c-BN, manganese substitutional on boron (Mn_{B}), charge -1, spin 5/2, about Td symmetry, nucleus: B with 4 N at 1.56 to 1.57 Å, 3.61 Å from the atom with the most spin, mean of 6 alike by HSE06 => C_Q(¹¹B) -0.17 MHz, local spin population from Voronoi analysis 0.001 electrons